Computed values

CuMn2F6 (space group Pca21); r2SCAN+U; enthalpy of formation: -2.6 eV atom⁻¹
FeF₃ (space group Im3̄); HSE06; calculated band gap: 5.6 eV
CsTc₃Te₃ (space group P6₃/m); r2SCAN+rVV10; N(EF): 0.29 per eV per atom
MgV₄O₅ (space group C2/m); r2SCAN; largest site-resolved magnetic moment: 2.09 Bohr magnetons; net magnetization: 0.00 T; energetic preference for ferromagnetism over the lowest-lying alternative ordering: -399 meV per magnetic atom
BaSiF₆ (space group R3̄); G₀W₀@r2SCAN; minimum direct gap from r²SCAN-based G₀W₀: 12.89 eV; Eg,dir − Eg (G0W0 on r2SCAN): 0.00 eV
RbBaNb₂S₆ (space group P3̄m1); r2SCAN; mass per unit volume: 4.03 g/cm^3; cohesive energy of the solid: 4.86 eV atom⁻¹
Mn₃FeSnAs (space group Pmm2); r2SCAN; largest site-resolved magnetic moment: 4.05 Bohr magnetons; net magnetization: 0.69 T; spin polarization ratio at the Fermi energy (absolute value): 4 %; energetic preference for ferromagnetism over the lowest-lying alternative ordering: -58 meV per magnetic atom
UMgCoIr5 (space group P4/mmm); PBE; largest site-resolved magnetic moment: 1.50 Bohr magnetons; net magnetization: 0.16 T; spin polarization ratio at the Fermi energy (absolute value): 43 %; energetic preference for ferromagnetism over the lowest-lying alternative ordering: 5 meV per magnetic atom